DFT results

the gas-phase reaction ScCp2(NCO) → ScCp2 + NCO | a collision-limit estimate on CCSD(T)//PBE0-D3(BJ) (remark: not checked against measurements) | log10 of an upper bound on the high-pressure rate constant in s⁻¹ (200 °C): -36.6 | log10 of an upper bound on the high-pressure rate constant in s⁻¹ (300 °C): -27.0 | log10 of an upper bound on the high-pressure rate constant in s⁻¹ (400 °C): -20.2
gas-phase reaction TiCl(OH)3 → TiCl(OH)2 + OH | a collision-limit estimate on r2SCAN-D4//PBE0-D3(BJ) (remark: not checked against measurements) | log10 of an upper bound on the high-pressure rate constant in s⁻¹ (200 °C): -31.2 | log10 of an upper bound on the high-pressure rate constant in s⁻¹ (300 °C): -22.6 | log10 of an upper bound on the high-pressure rate constant in s⁻¹ (400 °C): -16.5
the gas-phase reaction GeMe2F2 → GeMe2F + F | a collision-limit estimate on ωB97M(2)//PBE0-D3(BJ) (remark: not checked against measurements) | log10 of an upper bound on the high-pressure rate constant in s⁻¹ (200 °C): -44.0 | log10 of an upper bound on the high-pressure rate constant in s⁻¹ (300 °C): -33.3 | log10 of an upper bound on the high-pressure rate constant in s⁻¹ (400 °C): -25.7
gas-phase reaction AsPhCl2 → AsCl2 + Ph | a collision-limit estimate on ωB97M-V//PBE0-D3(BJ) (remark: not checked against measurements) | log10 of an upper bound on the high-pressure rate constant in s⁻¹ (200 °C): -13.9 | log10 of an upper bound on the high-pressure rate constant in s⁻¹ (300 °C): -8.1 | log10 of an upper bound on the high-pressure rate constant in s⁻¹ (400 °C): -4.0
gas-phase reaction B(nPr)Cl2 → BCl2 + nPr | a collision-limit estimate on PBE0-D3(BJ) (remark: not checked against measurements) | log10 of an upper bound on the high-pressure rate constant in s⁻¹ (200 °C): -26.2 | log10 of an upper bound on the high-pressure rate constant in s⁻¹ (300 °C): -18.2 | log10 of an upper bound on the high-pressure rate constant in s⁻¹ (400 °C): -12.5
gas-phase reaction BH2F → BHF + H | a collision-limit estimate on CCSD(T)//PBE0-D3(BJ) (remark: not checked against measurements) | log10 of an upper bound on the high-pressure rate constant in s⁻¹ (200 °C): -31.4 | log10 of an upper bound on the high-pressure rate constant in s⁻¹ (300 °C): -22.9 | log10 of an upper bound on the high-pressure rate constant in s⁻¹ (400 °C): -17.0
gas-phase reaction Ti(C5Me5)(NEtMe)3 → Ti(C5Me5)(NEtMe)2 + NEtMe | a collision-limit estimate on ωB97M(2)//PBE0-D3(BJ) (remark: not checked against measurements) | log10 of an upper bound on the high-pressure rate constant in s⁻¹ (200 °C): -9.2 | log10 of an upper bound on the high-pressure rate constant in s⁻¹ (300 °C): -3.9 | log10 of an upper bound on the high-pressure rate constant in s⁻¹ (400 °C): -0.2
the gas-phase reaction CuCp(vtms) → CuCp + SiMe3(vinyl), vtms: vinyltrimethylsilane | a collision-limit estimate on PBE0-D3(BJ) (remark: not checked against measurements) | log10 of an upper bound on the high-pressure rate constant in s⁻¹ (200 °C): -2.5 | log10 of an upper bound on the high-pressure rate constant in s⁻¹ (300 °C): 1.3 | log10 of an upper bound on the high-pressure rate constant in s⁻¹ (400 °C): 3.9
gas-phase reaction SeMe2 → SeMe + Me | a collision-limit estimate on r2SCAN-D4//PBE0-D3(BJ) (remark: not checked against measurements) | log10 of an upper bound on the high-pressure rate constant in s⁻¹ (200 °C): -8.8 | log10 of an upper bound on the high-pressure rate constant in s⁻¹ (300 °C): -4.2 | log10 of an upper bound on the high-pressure rate constant in s⁻¹ (400 °C): -0.9
gas-phase reaction [NiCl2]2 → 2 NiCl2 | a collision-limit estimate on r2SCAN-D4//PBE0-D3(BJ) (remark: not checked against measurements; a ground state's spin is unsure) | log10 of an upper bound on the high-pressure rate constant in s⁻¹ (200 °C): 3.0 | log10 of an upper bound on the high-pressure rate constant in s⁻¹ (300 °C): 5.5 | log10 of an upper bound on the high-pressure rate constant in s⁻¹ (400 °C): 7.2
gas-phase reaction ReCl6 → ReCl5 + Cl | a collision-limit estimate on CCSD(T)//PBE0-D3(BJ) (remark: not checked against measurements; spin-orbit coupling is treated only roughly; the program warned about an electronic state) | log10 of an upper bound on the high-pressure rate constant in s⁻¹ (200 °C): 5.3 | log10 of an upper bound on the high-pressure rate constant in s⁻¹ (300 °C): 7.4 | log10 of an upper bound on the high-pressure rate constant in s⁻¹ (400 °C): 8.8
gas-phase reaction InMe2(OH) → InMe2 + OH | a collision-limit estimate on r2SCAN-D4//PBE0-D3(BJ) (remark: not checked against measurements) | log10 of an upper bound on the high-pressure rate constant in s⁻¹ (200 °C): -23.8 | log10 of an upper bound on the high-pressure rate constant in s⁻¹ (300 °C): -16.5 | log10 of an upper bound on the high-pressure rate constant in s⁻¹ (400 °C): -11.4
gas-phase reaction GeCl2(OH)2 → GeCl2(OH) + OH | a collision-limit estimate on ωB97M-V//PBE0-D3(BJ) (remark: not checked against measurements) | log10 of an upper bound on the high-pressure rate constant in s⁻¹ (200 °C): -26.9 | log10 of an upper bound on the high-pressure rate constant in s⁻¹ (300 °C): -19.0 | log10 of an upper bound on the high-pressure rate constant in s⁻¹ (400 °C): -13.5
the gas-phase reaction GeH3Ph → GeH3 + Ph | a collision-limit estimate on ωB97M-V//PBE0-D3(BJ) (remark: not checked against measurements) | log10 of an upper bound on the high-pressure rate constant in s⁻¹ (200 °C): -22.0 | log10 of an upper bound on the high-pressure rate constant in s⁻¹ (300 °C): -15.0 | log10 of an upper bound on the high-pressure rate constant in s⁻¹ (400 °C): -10.1
gas-phase reaction Zn(tBu)2 → Zn(tBu) + tBu | a collision-limit estimate on r2SCAN-D4//PBE0-D3(BJ) (remark: not checked against measurements) | log10 of an upper bound on the high-pressure rate constant in s⁻¹ (200 °C): -2.1 | log10 of an upper bound on the high-pressure rate constant in s⁻¹ (300 °C): 1.8 | log10 of an upper bound on the high-pressure rate constant in s⁻¹ (400 °C): 4.6
gas-phase reaction MgCp(OSiMe3) → MgCp + OSiMe3 | a collision-limit estimate on PBE0-D3(BJ) (remark: not checked against measurements) | log10 of an upper bound on the high-pressure rate constant in s⁻¹ (200 °C): -31.3 | log10 of an upper bound on the high-pressure rate constant in s⁻¹ (300 °C): -22.4 | log10 of an upper bound on the high-pressure rate constant in s⁻¹ (400 °C): -16.2